Task: estimate the ωB97M-V/SMD//B3LYP-D4 result for the NH$_3$-facilitated reaction of water with SiH(SiH$_3$)$_2$-SiH$_3$ (a silicon cluster model) that breaks the Si–Si bond in aqueous solution (microsolvated by 3 extra waters, 1 mol/L etchant, associative route) (remark: this method missed its lab check).
Answer: gas-phase electronic part of the Gibbs energy barrier at 25 °C 108.9 kJ/mol, continuum solvation part of the Gibbs energy barrier at 25 °C -69.5 kJ/mol, zero-point part of the Gibbs energy barrier at 25 °C 8.9 kJ/mol, thermal enthalpy part of the Gibbs energy barrier at 25 °C -0.7 kJ/mol and entropic (-TΔS) part of the Gibbs energy barrier at 25 °C 54.4 kJ/mol